DFT results

Q: What does DFT-r2SCAN give for a Ga atom (bonded to 5 O; to 4 O without the defect; 2.70 Å from the defect) at interstitial H (charge -1; as a hydroxyl; nearest metals Ga at 2.5 Å, Ga at 2.5 Å, Ga at 2.7 Å, Ga at 2.9 Å and Ga at 3.1 Å) in amorphous Ga2O3 (remark: not checked against measurements; a learned potential made the glass; metals trap two of the electrons; without the cell's charged background, about 0.2 eV higher per unit of positive charge; with the core hole its sign may differ)?
A: The Ga 1s binding energy shift without final-state effects, relative to the Ga average in the defect-free film is -0.26 eV and the initial-state gallium 1s core-electron binding energy minus that of the same atom without the defect is -0.09 eV.

Task: estimate the r2SCAN+rVV10 result for W_6 supported on CH₃-passivated Si(111), every top-layer Si atom capped by a single CH₃ (lowest form found, unreacted with the surface) (remark: this method missed its lab check; the intact adatom is only metastable; rests on an intact structure that is metastable against reacting with the surface).
Answer: island binding energy per atom with respect to well-separated adatoms (> 0 if bound) 4.18 eV and adatom detachment energy (one atom, final state an isolated adatom) 5.86 eV

Q: What does r2SCAN+rVV10 give for a surface Pt atom (bonded to 9 Pt, and to O of the adsorbate; level with the adsorbate-free surface's top heavy atom; one of 2 alike) beside the adsorbed product of the step OMe* → H2C=O* + H* (earlier: OMe is adsorbed alone) on bare (111)-oriented platinum surface (coverage 0.94 per nm²) (remark: the program warned about the relaxation's electronic state; the product may have lower forms)?
A: The minimum Pt–Pt bond length is 2.69 Å, the maximum Pt–Pt bond length is 2.91 Å and the surface–adsorbate Pt–O bond length is 2.18 Å.

Task: estimate the PBEsol on r2SCAN geometries result for Ru on Os's site at the I2 stacking fault on (0001) in Os (P63/mmc) (remark: not checked against measurements).
Answer: E_seg at the site nearest the fault plane, negative for binding -0.031 eV

Task: estimate the r2SCAN+rVV10 result for Nb_3 cluster on the clean ZrN(100) surface (lowest flat-lying form).
Answer: shortest intracluster Nb–Nb distance 2.55 Å, nearest-neighbor distance to a surface N atom 2.08 Å, Σq_Bader over the cluster atoms -0.05 e, sum of the Hirshfeld spin moments of the cluster atoms 2.2 μ_B and cluster adhesion energy referenced to the unrelaxed gas-phase cluster in its supported shape (positive means bound) 9.86 eV

Task: estimate the DFT-HSE06 result for Zn on Si's site in β-Si3N4 (P63/m) (neutral, 2 unpaired electrons) (remark: its small supercell probably lowers the symmetry; the force constants are rough).
Answer: on-site force constant of Zn along the softest direction 9.6 eV/Å², on-site force constant of Zn along the intermediate principal axis 14.9 eV/Å² and largest eigenvalue of the on-site force-constant matrix of Zn 21.9 eV/Å²

Task: estimate the harmonic transition-state theory on RPBE//rev-vdW-DF2 result for the Rh(CH₂CHCH₂)(CO)₂* + O* → Rh(CO)₂* + CH₂CH(CH₂)O* step on the (100) surface of Rh (remark: the saddle is only one stage's, and another may be higher; a much lower path may exist; DFT didn't follow the whole path).
Answer: log10 of the site-normalized forward rate constant in s⁻¹ at unit coverages, 200 °C -0.3, log10 of the site-normalized forward rate constant in s⁻¹ at unit coverages, 300 °C 2.0, log10 of the site-normalized forward rate constant in s⁻¹ at unit coverages, 400 °C 3.6 and lg(k_rev/s⁻¹) at 300 °C, site-normalised, unit coverages 4.2

Task: estimate the RPBE//rev-vdW-DF2 result for the reaction CH3OH* → CH3* + OH* on Ru(0001) precovered with 5.9 CH3 per nm² (1.02 nm² cell) (remark: the reactant is unbound in this method, so this means little).
Answer: activation barrier relative to the adsorbed reactant 1.44 eV

Task: estimate the DFT-r2SCAN result for the polar Pca2₁ phase of ZrO₂ with 6.25 cat.% La and 6.25 cat.% Ta ((001) film at +2% biaxial strain, one quasi-random Zr28La2Ta2O64 cell, lowest unconstrained path found for polarization reversal in 32 formula units) (remark: not checked against measurements; the path passes a structure below both polar states; its saddle is one of uniform reversal).
Answer: ferroelectric switching barrier 0.2 meV per formula unit

Task: estimate the DFT-HSE06 result for the (Si_Hf–Oᵢ) defect complex in HfO₂ (Pca2₁) (charge +1, spin 1/2, about C1 symmetry, nucleus: O with 3 Hf at 1.99 to 2.07 Å, 2.38 Å from the atom with the most spin) (remark: the electron may be partly the host's own).
Answer: principal component of A(¹⁷O) with the smallest absolute value -1.76 MHz, ¹⁷O HFC principal value A_ii (second largest in magnitude) -1.80 MHz, principal component of A(¹⁷O) with the largest absolute value -19.3 MHz and core-polarization contribution to the ¹⁷O isotropic hyperfine coupling constant 4.49 MHz

Q: What does TASK on r2SCAN geometries give for GaAlAs₂ (space group P-4m2) with 12.5% of the Al atoms replaced by Zn (1.4×10²¹ cm⁻³) (ordered alloy, periodic array of neutral dopants, at the undoped r2SCAN lattice, no spin-orbit coupling) (remark: not checked against measurements)?
A: The doped-to-undoped band velocity ratio at the Fermi surface, corrected for supercell band folding is 1.01, the unfolded spectral weight at the Fermi wave vector k_F is 79 %, the fraction of the band's weight on zinc at the Fermi surface is 5.5 % and the percentage contribution of the replaced atom to the undoped band at the Fermi level is 1.0 %.

Task: estimate the ωB97X-D3(BJ) result for the gas-phase abstraction Pt(MeCp)(CH3)3 + OH → Pt(cyclo[C(CH2)CHCHCHCH])(CH3)3 + H2O.
Answer: ΔS_rxn at 298 K and 1 bar 6.9 J/(mol K)

Q: What does HSE06 at r2SCAN's lattice give for the (Na_Zn–V_O) defect complex in B4 ZnO (charge -1, Cs symmetry, atom: the defect's Na, with 3 O as neighbours)?
A: The Einstein frequency along the stiffest axis (all other atoms fixed) is 292 cm^-1.

Q: What does r2SCAN+rVV10 give for an isolated Ga adatom on single-layer hexagonal BN?
A: The shortest interatomic distance to N at the top of the lowest hopping barrier is 2.91 Å, the elevation above the unadsorbed surface's outermost atom at the activated state of the easiest hop is 2.80 Å, the Bader charge at the saddle point of the lowest-barrier hop is 0.05 e and the absolute Hirshfeld spin moment of the adatom at the saddle point of the easiest hop is 0.79 μ_B.

Q: What does r2SCAN+rVV10 give for the reaction O-H* + Ge(NMe2)4 → O-Ge(NMe2)3* + HNMe2 (first ligand exchange) on hydroxylated α-Al2O3(0001), with 15.3 bridging OH per nm² (1.37 nm² cell)?
A: The vacuum-aligned highest occupied eigenvalue of the initial slab is -5.56 eV, the position of the initial slab's lowest empty electronic state relative to E_vac is -0.60 eV, the slab HOMO energy vs. vacuum after reaction (any gas-phase product removed) is -4.64 eV and the vacuum-referenced LUMO level of the slab after the step and desorption of any gaseous product is -0.62 eV.

Q: What does LAK on r2SCAN geometries give for an In atom (bonded to 5 O; to 7 O without the defect; 2.49 Å from the defect) at an O vacancy with one H 3.4 Å away (charge -1; as H on metal; the missing O was bonded to 3 In and 1 Zn; the metals nearest to the vacant site are In at 1.7 Å, In at 2.0 Å, In at 2.4 Å, In at 2.5 Å and Zn at 3.7 Å) in amorphous In-Zn oxide (In:Zn = 5:1) (remark: such values missed their lab check, which had only other elements; a learned potential made the glass; the structure isn't a minimum in HSE06; it may ionize in a larger cell; metals trap two of the electrons, and in HSE06 such forms are almost never as stable as charge +1)?
A: The C_Q(¹¹⁵In) is -226 MHz.